With r²SCAN, we obtain for ScMg3Pt4 (space group Pmma) an interband ε2 (3 eV) of 8.6 and an interband ε2 (5 eV) of 7.0. Calculations on Ba2Zn3Ga4Ge (space group P-4m2) with r²SCAN yield an interband ε2 (0.5 eV) of 82, an interband ε2 (0.75 eV) of 48, an interband ε2 (1 eV) of 28, an interband ε2 (1.25 eV) of 20, an interband ε2 (1.5 eV) of 22 and an interband ε2 (2 eV) of 21. Calculations on TiIr2Ga2 (space group Pmmn) with r²SCAN yield an interband ε2 (3 eV) of 18 and an interband ε2 (5 eV) of 10. Calculations on Zr2AuAl2 (space group P4/mbm) with r²SCAN yield an interband ε2 (3 eV) of 14 and an interband ε2 (5 eV) of 11. With r²SCAN, we obtain for Ca2PdZn (space group P2_1/m) an interband ε2 (3 eV) of 4.6 and an interband ε2 (5 eV) of 3.2. With r²SCAN, we obtain for Cu3Zn13 (space group Amm2) an interband ε2 (0.5 eV) of 44, an interband ε2 (0.75 eV) of 14, an interband ε2 (1 eV) of 6.7, an interband ε2 (1.25 eV) of 6.0, an interband ε2 (1.5 eV) of 13 and an interband ε2 (2 eV) of 37. With r2SCAN+rVV10, we obtain for Ca4BiAsN (space group Cmcm) an interband ε2 (3 eV) of 2.2 and an interband ε2 (5 eV) of 9.3. With r²SCAN, we obtain for Au6Al2Ge (space group C2/m) an interband ε2 (3 eV) of 9.8 and an interband ε2 (5 eV) of 5.3.